Within r2SCAN-D4/SMD//B3LYP-D4 with no outer waters, the aqueous conversion of [RuO(OH)4] (distorted square pyramidal, singlet) to [RuO2(OH)2(H2O)] (trigonal bipyramidal, triplet) (any H2O consumed or released counted as liquid water) (remark: not checked against measurements) is found to have a standard free energy change ΔG° at 25 °C of 25.8 kJ/mol.